Calculated properties

AM05 predicts that titanium orthosilicate (TiSiO4) (Cmmm) has a transverse wave speed cT in a polycrystalline solid of 5.851 km s⁻¹ and a θD^el of 925.6 K.

PET-OMat-S (machine-learned potential) predicts that Fe4Co4SiGe3 (P-1) has a transverse wave speed cT in a polycrystalline solid of 2.620 km s⁻¹ and a θD^el of 386.1 K.